Calculations on AgCuAl3 (P3m1) with PET-OMat-S (machine-learned potential) yield a shear modulus (Hill average) of 20.47 GPa, a Young's modulus (Hill average) of 57.01 GPa, an elastic constant C11 of 130.6 GPa, an elastic constant C12 of 81.62 GPa, an elastic constant C13 of 56.37 GPa and an elastic constant C33 of 143.9 GPa. With PBE+D3(BJ), we obtain for AsBi3Ga2In2 (R3m) a shear modulus (Hill average) of 15.49 GPa, a Young's modulus (Hill average) of 41.31 GPa, an elastic constant C11 of 62.85 GPa, an elastic constant C12 of 36.82 GPa, an elastic constant C13 of 23.61 GPa and an elastic constant C33 of 77.91 GPa. With MACE-MPA-0 (machine-learned potential), we obtain for AlBi2O6Sc (R3) (remark: doubtful: it relaxed to a cell whose proportions differ from the given one's by over 8%) a shear modulus (Hill average) of 16.31 GPa, a Young's modulus (Hill average) of 39.90 GPa, an elastic constant C11 of 128.3 GPa, an elastic constant C12 of 41.64 GPa, an elastic constant C13 of 3.90 GPa and an elastic constant C33 of 7.86 GPa. Calculations on CoFePt2 (Pmmm) with PET-OMat-S (machine-learned potential) yield a shear modulus (Hill average) of 130.9 GPa, a Young's modulus (Hill average) of 239.9 GPa, a Poisson's ratio (Hill average) of -0.083, a longitudinal speed of sound in a polycrystal of 3.898 km/s, a transverse speed of sound in a polycrystal of 2.860 km/s and an elastic Debye temperature of 389.4 K. Calculations on O12RbSb3Sn2 (R-3) with MACE-MPA-0 (machine-learned potential) yield a shear modulus (Hill average) of 21.67 GPa, a Young's modulus (Hill average) of 52.21 GPa, an elastic constant C11 of 43.59 GPa, an elastic constant C12 of 9.29 GPa, an elastic constant C13 of 23.27 GPa and an elastic constant C33 of 94.67 GPa. With DFT-PBE, we obtain for Cd2S3Zn (P3m1) a shear modulus (Hill average) of 20.27 GPa, a Young's modulus (Hill average) of 54.38 GPa, an elastic constant C11 of 86.69 GPa, an elastic constant C12 of 41.39 GPa and an elastic constant C13 of 38.58 GPa. Calculations on InO3Sc (Pm-3m) with SevenNet-l3i5 (machine-learned potential) yield a shear modulus (Hill average) of 30.59 GPa, a Young's modulus (Hill average) of 84.62 GPa, an elastic constant C11 of 203.7 GPa, an elastic constant C12 of 79.01 GPa, an elastic constant C44 of 18.17 GPa and a Poisson's ratio (Hill average) of 0.383. With PET-OMat-S (machine-learned potential), we obtain for Fe4Co3Mn (Im-3m) a shear modulus (Hill average) of 89.13 GPa, a Young's modulus (Hill average) of 232.1 GPa, an elastic constant C11 of 272.4 GPa, an elastic constant C12 of 156.8 GPa and an elastic constant C44 of 119.2 GPa. Calculations on AlO6TlZr2 (Amm2) with SevenNet-0 (machine-learned potential) yield a shear modulus (Hill average) of 16.02 GPa and a Young's modulus (Hill average) of 43.02 GPa. Measurements on S2W (P63/mmc) find a Young's modulus of 302.4 GPa (monolayer). Calculations on tungstenite (S2W) (P63/mmc) with GFN1-xTB (tight binding) (remark: doubtful: it relaxed to a cell whose proportions differ from the given one's by over 8%) yield a shear modulus (Hill average) of 36.84 GPa, a Young's modulus (Hill average) of 92.55 GPa, an elastic constant C11 of 204.6 GPa, an elastic constant C12 of 40.02 GPa and an elastic constant C13 of 15.19 GPa. With PET-OMat-S (machine-learned potential), we obtain for Sr2TiMnO6 (P4/mmm) (remark: not the ground state) a shear modulus (Hill average) of 102.5 GPa, a Young's modulus (Hill average) of 249.2 GPa, an elastic constant C11 of 269.2 GPa, an elastic constant C12 of 79.45 GPa, an elastic constant C13 of 80.92 GPa and an elastic constant C33 of 297.8 GPa. In the lab, AsIn (F-43m) shows a shear modulus of 28 GPa, a Young's modulus of 74 GPa, a Poisson's ratio of 0.28 (polycrystal), a longitudinal speed of sound of 4.28 km/s and a transverse speed of sound of 2.35 km/s. In the lab, AsIn (zinc blende, F-43m) shows a microindentation hardness of 330 kgf/mm² (20 g load, PMT-3 microhardness tester). Calculations on wurtzite AsIn (P63mc) with SCAN (remark: doubtful) yield a shear modulus (Hill average) of 21.45 GPa, a Young's modulus (Hill average) of 57.45 GPa, a Poisson's ratio (Hill average) of 0.339, a Vickers hardness (empirical estimate) of 3.239 GPa, a longitudinal speed of sound in a polycrystal of 3.973 km/s and a transverse speed of sound in a polycrystal of 1.960 km/s. With DFT-PBEsol, we obtain for O4SiTi (Pmc21) a shear modulus (Hill average) of 22.67 GPa and a Young's modulus (Hill average) of 45.65 GPa. Calculations on AgCuNiSn (Pmm2) with PET-OMat-S (machine-learned potential) yield a shear modulus (Hill average) of 22.30 GPa, a Young's modulus (Hill average) of 62.62 GPa, a Poisson's ratio (Hill average) of 0.404, a longitudinal speed of sound in a polycrystal of 3.846 km/s, a transverse speed of sound in a polycrystal of 1.544 km/s and an elastic Debye temperature of 208.9 K. Calculations on MgSeTe2Zn2 (Cm) with DFT-PBEsol yield a shear modulus (Hill average) of 18.75 GPa, a Young's modulus (Hill average) of 49.69 GPa, a Poisson's ratio (Hill average) of 0.325, a longitudinal speed of sound in a polycrystal of 3.836 km/s and a transverse speed of sound in a polycrystal of 1.952 km/s. With MACE-MPA-0 (machine-learned potential), we obtain for As2Li2Ni (Cmcm) a shear modulus (Hill average) of 12.76 GPa, a Young's modulus (Hill average) of 33.97 GPa, a Poisson's ratio (Hill average) of 0.331, a longitudinal speed of sound in a polycrystal of 3.419 km/s, a transverse speed of sound in a polycrystal of 1.717 km/s and an elastic Debye temperature of 222.7 K. Calculations on AsIn6P2Sb3 (Pmm2) with PET-OMAD-S (machine-learned potential) yield a shear modulus (Hill average) of 21.94 GPa, a Young's modulus (Hill average) of 57.26 GPa, a Poisson's ratio (Hill average) of 0.305, a Vickers hardness (empirical estimate) of 3.313 GPa, a longitudinal speed of sound in a polycrystal of 3.786 km/s and a transverse speed of sound in a polycrystal of 2.006 km/s. Calculations on InN3Sc2 (P-3m1) (on the lattice of YSc2N3) with PET-MAD-S 1.6+D3(BJ) (machine-learned potential) yield a shear modulus (Hill average) of 108.7 GPa, a Young's modulus (Hill average) of 264.5 GPa, an elastic constant C11 of 338.4 GPa, an elastic constant C12 of 76.15 GPa, an elastic constant C13 of 54.15 GPa and an elastic constant C33 of 356.3 GPa. Calculations on AlGa2O6Sc (R-3) (R-3 order with 100% unlike pairs) with SevenNet-0 (machine-learned potential) yield a shear modulus (Hill average) of 77.85 GPa, a Young's modulus (Hill average) of 206.8 GPa, a highest zone-centre vibration of the computed cell of 681.4 cm⁻¹ and an energy relative to the R3 order of 10.93 meV/atom. Calculations on ordered CuIn0.5Al0.5O2 (P-3m1) with DFT-PBE yield a shear modulus (Hill average) of 46.39 GPa, a Young's modulus (Hill average) of 125.1 GPa, an elastic constant C11 of 183.9 GPa, an elastic constant C12 of 80.94 GPa and an elastic constant C13 of 96.65 GPa. With MACE-MPA-0 (machine-learned potential), we obtain for Nb6InPb (Pm-3) a shear modulus (Hill average) of 57.83 GPa, a Young's modulus (Hill average) of 150.2 GPa, an elastic constant C11 of 203.2 GPa, an elastic constant C12 of 85.05 GPa and an elastic constant C44 of 57.01 GPa. Calculations on cristobalite-type BPO4 (I-4) with DFT-PBEsol yield a shear modulus (Hill average) of 59.34 GPa, a Young's modulus (Hill average) of 131.7 GPa, an elastic constant C11 of 144.6 GPa, an elastic constant C12 of -38.73 GPa and an elastic constant C13 of 42.96 GPa. In the lab, NSc (Fm-3m) shows a Debye temperature of 721 K. With MACE-MPA-0 (machine-learned potential), we obtain for layered hexagonal NSc a shear modulus (Hill average) of 77.98 GPa, a Young's modulus (Hill average) of 202.5 GPa, a Poisson's ratio (Hill average) of 0.299, a longitudinal speed of sound in a polycrystal of 8.616 km/s, a transverse speed of sound in a polycrystal of 4.617 km/s and an elastic Debye temperature of 646.6 K. Calculations on Ag3Au3Sn2 (Pmm2) with MACE-MPA-0 (machine-learned potential) yield a shear modulus (Hill average) of 12.84 GPa and a Young's modulus (Hill average) of 36.46 GPa. As measured, HgS (P3221) has a C11 of 35.36 GPa (cinnabar, single crystal), a C12 of 7.02 GPa (α (cinnabar), single crystal, constant electric field), a C13 of 8.66 GPa (α (cinnabar), single crystal, constant electric field) and a C33 of 48.6 GPa (α, 300 K). Calculations on cinnabar (HgS) (P3221) with PET-MAD-S 1.6+D3(BJ) (machine-learned potential) yield a shear modulus (Hill average) of 13.98 GPa, a Young's modulus (Hill average) of 35.94 GPa, an elastic constant C11 of 43.26 GPa, an elastic constant C12 of 14.12 GPa, an elastic constant C13 of 21.38 GPa and an elastic constant C33 of 54.84 GPa. Calculations on ordered In0.25Sc0.25Al0.5N (P-42m) with PET-OMat-S (machine-learned potential) yield a shear modulus (Hill average) of 74.09 GPa, a Young's modulus (Hill average) of 191.7 GPa, an elastic constant C11 of 214.0 GPa, an elastic constant C12 of 119.3 GPa, an elastic constant C13 of 123.0 GPa and an elastic constant C33 of 234.6 GPa. Calculations on As4BaFe4Rb (Cmmm) with SevenNet-l3i5 (machine-learned potential) yield a shear modulus (Hill average) of 28.31 GPa and a Young's modulus (Hill average) of 73.47 GPa. With GFN1-xTB (tight binding), we obtain for NbW6 (C2/m) a shear modulus (Hill average) of 143.0 GPa and a Young's modulus (Hill average) of 369.5 GPa. With DFT-PBE, we obtain for rock-salt NY (Fm-3m) a shear modulus (Hill average) of 120.9 GPa, a Young's modulus (Hill average) of 289.4 GPa, an elastic constant C11 of 314.5 GPa, an elastic constant C12 of 81.61 GPa and an elastic constant C44 of 124.0 GPa. Calculations on BiNiSc (F-43m) (on the lattice of ScNiSb) with PBEsol+U yield a shear modulus (Hill average) of 70.07 GPa, a Young's modulus (Hill average) of 179.1 GPa, an elastic constant C11 of 242.8 GPa, an elastic constant C12 of 80.46 GPa, an elastic constant C44 of 63.52 GPa and a largest spin moment on one atom of 0.000 μB. Calculations on ordered Si0.5Sn0.5 (R-3m) with GFN1-xTB (tight binding) yield a shear modulus (Hill average) of 15.79 GPa, a Young's modulus (Hill average) of 43.07 GPa, an elastic constant C11 of 69.79 GPa, an elastic constant C12 of 42.27 GPa, an elastic constant C13 of 36.63 GPa and an elastic constant C33 of 109.6 GPa. Calculations on GePbSSe (Pmc21) with MACE-MPA-0 (machine-learned potential) yield a shear modulus (Hill average) of 13.60 GPa, a Young's modulus (Hill average) of 34.85 GPa, a highest zone-centre vibration of the computed cell of 274.5 cm⁻¹, a Poisson's ratio (Hill average) of 0.281, a longitudinal speed of sound in a polycrystal of 2.668 km/s and a transverse speed of sound in a polycrystal of 1.473 km/s.